Calculations on a Si-for-Al substitution (Si(Al)) in tetragonal Al₂Te₃ (space group No. 109) (1 of 12 replaced) with BEEF-vdW (remark: doubtful) yield a calculated largest energy gap near the Fermi level of 0.790 eV. Experiment gives undoped Al2Te3 (phase not stated) a band gap of 2.5 eV.

With LDA, we obtain for Ca substituting for Ba in BaAgO2 (space group P4/mmm) (25% Ca) an average DOS within approximately ±0.4 eV of the Fermi level of 0.215 states/eV per atom.

With r2SCAN+rVV10, we obtain for a neutral Ge monovacancy (V(Ge)) (site 6 of 6) in triclinic ordered GeS₀.₃₇₅Se₀.₆₂₅ (space group No. 1) (32-atom supercell, referenced to the pure elements) a formation energy of 1.5 eV.

With HISS, we obtain for the (10-11) surface of SrPtO3 (space group R-3) (9.2 Å film) a calculated min. direct gap of 1.967 eV.